When Cu3AsS4 (I-42m) is calculated with r2SCAN meta-GGA, the root-mean-square displacement of Cu along one axis at 0 K is 0.052 angstrom, the root-mean-square displacement of As along one axis at 0 K is 0.040 angstrom and the root-mean-square displacement of S along one axis at 0 K is 0.051 angstrom. When Ba2P2S6 (P21/c) is calculated with r2SCAN+rVV10, the root-mean-square displacement of Ba along one axis at 0 K is 0.043 angstrom, the root-mean-square displacement of P along one axis at 0 K is 0.048 angstrom and the root-mean-square displacement of S along one axis at 0 K is 0.057 angstrom.